First-principles data

## MnTiSb2 [P-3m1], constrained to the MnHfSb2 lattice
HSE12 results
magnetization M: 1.27 μ_B/atom

## NbPtCo2 [Amm2]
PBEsol results
magnetization M: 0.23 μ_B/atom

## Fe5Hg [Cmmm]
LDA results
magnetization M: 1.96 μ_B/atom

## MnSn2O2Cl2 [C2/m], ↑↑↓ spin order
MS1 results
magnetization M: 0.24 μ_B/atom

## Mn6NiBi2 [P-62m]
r2SCAN+rVV10 results
remark: doubtful
magnetization M: 0.05 μ_B/atom

## Cs2MnFeC6N6 [Fm-3m]
PBEsol results
magnetization M: 0.06 μ_B/atom

## Rb6Fe2O5 [Cm]
PBEsol results
magnetization M: 0.00 μ_B/atom

## NiGaF5 [Immm], constrained to the ZnGaF5 lattice
r2SCANh results
magnetization M: 0.29 μ_B/atom

## V3Zn [Pm-3m]
AM05 results
magnetization M: 0.09 μ_B/atom

## Ba5V5O14 [P-3m1], +1.5% biaxial strain in the (0001) plane, other dimensions held
r2SCAN results
magnetization M: 0.29 μ_B/atom

## Co5Si3 [Cmmm], constrained to the Co5Ge3 lattice
PBEsol results
magnetization M: 0.10 μ_B/atom

## Mn4Co2GaSi [P-4m2]
r2SCAN results
magnetization M: 1.63 μ_B/atom